r2SCAN+SOC predicts that TiNbPd4 in Pmmm has a volume of 15.4 Å³/atom.

r2SCAN+rVV10 predicts that Si5C in P3m1 ((0001) plane strained biaxially by -0.8%) has a volume of 16.5 Å³/atom.

r2SCAN gives Ge3S2Se in P4/mmm a volume of 20.5 Å³/atom.

PBEsol predicts that Na2In2OSe3 in C2 has a volume of 25.3 Å³/atom.

PET-OMAD-S (machine-learned potential) predicts that Mg6Se5S in P-62m has a volume of 19.8 Å³/atom.

MACE-MPA-0 (machine-learned potential) predicts that Ti3WPt2 in P4/mmm has a volume of 16.0 Å³/atom.

PET-OMat-S (machine-learned potential) gives In3Ga2As5 in R3m a volume of 27.4 Å³/atom.

rVV10 predicts that SnMoS2Se2 in P-6m2 has a volume of 22.2 Å³/atom.